Simulation summary

| Formula | Space group | Theory | Result |
|---|---|---|---|
| HgSi2O4 | #74 | r2SCAN | calculated electronic band gap 3.2 eV |
| Be2GeO4 | #14 | HSE06 | ΔEf -2.3 eV/atom |